Computed values

According to r2SCAN shifted to the HSE06 gap, Rb2C2O4 [P21/c] has a RI at 589 nm (along b) of 1.56, a refractive index at 589 nm at 35° to the c axis of 1.57 and a RI at 589 nm (vibration direction 43° from a) of 1.59. According to r2SCAN+U, K2Li2NpO4 [C2/m] has an E_hull of 27 meV per atom and a crystallographic density Dx of 5.04 g/cm3.